Compound, Theory, "Minimum optical phonon frequency at q = 0 (r2SCAN, imaginary given as negative) [cm^-1]", Highest q = 0 phonon frequency from the analytic part of the r2SCAN dynamical matrix [cm^-1], "Lowest cell-doubling phonon frequency (r2SCAN, negative if imaginary) [cm^-1]", "Wavenumber of the largest imaginary mode at the r²SCAN level (written as negative, 0 if absent) [cm^-1]", Maximum phonon energy ħω_max (r²SCAN) [cm^-1], Average phonon frequency ⟨ω⟩ calculated with r2SCAN [cm^-1]
delafossite CuRhO2, "r²SCAN, harmonic", 138, 695, 43, 0, 720, 372